Computed values

HSE06 predicts that Y6BiO12 [R-3] (-2.4% uniaxial strain along [0001]) has an average volume per atom of 14 Å³/atom.
RPA@r²SCAN gives SrAgSb [P-6m2] a ΔHf of -0.8 eV/atom.
mBEEF predicts that NaLi2P [Fm-3m] has an average electron effective mass of 0.33 m_0.
PET-OMat-S (machine-learned potential) predicts that Cu2NiSc3 [Cmmm] has a lowest optical phonon frequency at Γ (imaginary shown as negative) of 42.39 cm-1.
PBEsol gives FeLaRa2O6 [Fm-3m] (remark: not the ground state) an average electron effective mass of 0.90 m_0.
DD-r²SCANH predicts that BaSrCu2S2F2 [P4mm] (+2.4% shear strain between [110] and [001]) has a calculated Eg (direct) of 3.487 eV.
HSE06+D3(BJ) predicts that ZrS2 [R-3m] has a calculated band gap Eg of 1.3 eV. When ZrS2 (1T, P-3m1) is measured, the band gap is 1.68 eV.
PBEsol predicts that Pd5PtGeSi2 [Amm2] has a Debye temperature from elastic constants of 300.3 K.
r²SCAN-L gives Au3Ir [Pm-3m] (fixed IrPd3 cell) (remark: doubtful) an electronic DOS in a window of about ±0.2 eV centered on the Fermi energy of 0.738 states/eV per atom.
PBEsol gives TaKO3 [Cmmm] (remark: doubtful: two programs disagree under PBEsol) a static dielectric constant ε0 of 83. In experiments on TaKO3 (cubic perovskite, Pm-3m), the static permittivity is 242 (298 K).
SevenNet-l3i5 (machine-learned potential) gives ZnPtBa2N [P4/mmm] a B0 of 53 GPa.
PBEsol+DMFT gives Fe2Sr2OS2Cl2 [I4/mmm] a calculated band gap Eg of 2.4 eV.
optB88-vdW predicts that ZnTiZr4 [P4/mmm] has an average volume per atom of 21 Å³/atom.
SCAN predicts that BaSbSi [P-6m2] has an average volume per atom of 32 Å³/atom.
r2SCAN predicts that MnSF [P3m1] (remark: not the ground state) has an electronic DOS in a window of about ±0.2 eV centered on the Fermi energy of 0.390 states/eV per atom, a ⟨vF⟩ of 2.498 10⁵ m/s, a spin polarization ratio near the Fermi energy of 100 % and a maximum local spin moment of 3.952 μB.
EAM (force field) predicts that Ti4AlAg3 [I4/mmm] has a Hill shear modulus of 26.38 GPa, a Hill Young's modulus EH of 72.83 GPa, a maximum zone-centre vibrational frequency of the computational cell of 272.2 cm-1, an enthalpy of mixing ΔH_mix from the P4/mmm end members TiAl and TiAg of -9.058 meV per atom, a νH of 0.381 and a polycrystalline P-wave velocity of 4.643 km s⁻¹.
PBEsol predicts that MgPbSSe [C2/m] has a lowest optical phonon frequency at Γ (imaginary shown as negative) of 29.31 cm-1, a mean clamped-ion dielectric constant of 7.418 and an orientationally averaged refractive index in the long-wavelength limit of 2.724.
HSE06 predicts that Ta2La4Na2S11O [P1] has a calculated Eg (direct) of 2.406 eV.
HSE06 predicts that YTlS2 [R-3m] (on the lattice of YTlSe2) has a calculated band gap Eg of 2.1 eV.
PBEsol gives SrCuIn2Sn [I4mm] a B0 of 54 GPa.
PBEsol gives GeSi5 [P3m1] (under 1 GPa) an average volume per atom of 20 Å³/atom.
HSE06 gives ZnCd3Al4As4O4 [P1] a calculated band gap Eg of 1.2 eV.
r2SCAN gives InGaAs2 [P4/nmm] an average volume per atom of 22 Å³/atom.
LDA predicts that V2TiSiC4 [Pmm2] has an electronic DOS in a window of about ±0.4 eV centered on the Fermi energy of 0.466 states/eV per atom and an enthalpy of mixing ΔH_mix from the Pmm2 end members TiSi3C4 and TiV3C4 of 69.92 meV per atom.
PBEsol+D3(BJ) gives Al2Cs2P2S [C2/m] (under biaxial strain of -2% in the (001) plane) a strain energy Es of 6.092 meV per atom and a mean in-plane stress σ∥ (positive = tensile) of -1.926 GPa.
PBEsol gives WTi2Ta3 [Cmmm] an electronic DOS in a window of about ±0.2 eV centered on the Fermi energy of 1.295 states/eV per atom, a Hill shear modulus of 66.17 GPa, a Hill Young's modulus EH of 176.9 GPa, a νH of 0.337, a polycrystalline P-wave velocity of 4.466 km s⁻¹ and a speed of sound (shear waves, polycrystal) of 2.215 km s⁻¹.
PBEsol predicts that LuFrTe2 [P63/mmc] (remark: without LO-TO splitting) has a maximum zone-center phonon frequency (no LO-TO splitting) of 153 cm-1.
HSE06 gives W4C2SiGe [P-6m2] an elastic stiffness c33 of 387.7 GPa, an elastic stiffness c44 of 103.1 GPa, a νH of 0.348, a polycrystalline P-wave velocity of 5.313 km s⁻¹, a speed of sound (shear waves, polycrystal) of 2.566 km s⁻¹ and a Debye temperature from elastic constants of 365.4 K.
PBEsol predicts that In2AlRhMg2 [C2/m] has an electronic DOS in a window of about ±0.4 eV centered on the Fermi energy of 0.370 states/eV per atom, a Hill shear modulus of 32.65 GPa, a Hill Young's modulus EH of 86.24 GPa, a maximum zone-centre vibrational frequency of the computational cell of 354.1 cm-1, a νH of 0.321 and a polycrystalline P-wave velocity of 4.601 km s⁻¹.
PET-OMAD-S (machine-learned potential) predicts that Cr3Si-type PtTi3 (under biaxial strain of -2% in the (111) plane) has a strain energy Es of 11.16 meV per atom and a mean in-plane stress σ∥ (positive = tensile) of -5.961 GPa.
r²SCAN+rVV10 predicts that GaCuNiSr [R3m] has an average volume per atom of 20 Å³/atom.
PET-OMat-S (machine-learned potential) predicts that Cu4SiGeSe6 [Cm] has a speed of sound (shear waves, polycrystal) of 2.200 km s⁻¹ and a Debye temperature from elastic constants of 262.4 K.